a mean-field microkinetic model on rev-vdW-DF2 (worse than guessing on published processes) gives thermal ALD of copper on Cu(111) with [CuI]3 as the precursor and H2 as the co-reactant (doses: 10 Pa for 2 s then 100 Pa for 10 s, with 5 s purges) (remark: this model missed its lab check; growth may be false or begin too cold, as the functionals may put it too far downhill; rests on which adsorbates are assumed to crowd each other) a lower bound of the atomic layer deposition temperature window, scanned over 50–400 °C of 275 °C and an ALD process window, max. temperature (50–400 °C scanned) of 300 °C.

rev-vdW-DF2 gives the reaction SiIOCH(CH3)2* → SiOCH(CH3)2* + I* on Si/Ti-terminated C54-TiSi2(131) (axes a < b < c) (remark: this method missed its lab check) an activation energy from the adsorbed reactant of 0.02 eV.

r2SCAN+rVV10 on r2SCAN geometries predicts that decohesion at a (10-10) layer of palladium atoms substituting for tantalum in TaN (P-6m2) (WC structure type, 2.95 Pd/nm² = 1 per 4 primitive 2D cells, no net cell charge, interplanar spacing at the cut 1.70 Å, terminations N and Ta on the two faces) (remark: not checked against measurements; r2SCAN probably overstates the clean faces' magnetism; the clean faces are a reconstruction, which may need heat to form) has a relaxed ΔW_sep per Pd atom (bulk-to-surface E_seg, negative if embrittling) of -0.80 eV, a relaxed (W_sep − W_sep,pure)/W_sep,pure of -7.7 % and a Griffith work of fracture after relaxation (both fracture surfaces together) of 4.56 J m-2.

DFT-HSE06 predicts that cadmium on the silicon site (CdSi) in zincblende Si0.5Ge0.5 (an ordered alloy, charge -1, spin 1/2, about Cs symmetry, nucleus: Ge with 3 Si at 2.37 to 2.38 Å and 1 Cd at 2.63 Å, with the most spin) (remark: sensitive to the k-mesh) has a net unpaired spin inside the atomic Voronoi polyhedron of 0.299 electrons, a s-orbital spin population in the atom's PAW sphere of 0.014 electrons, a PAW-sphere p spin population of the atom of 0.164 electrons and a d contribution to the site's PAW-sphere spin magnetisation of 0.001 electrons.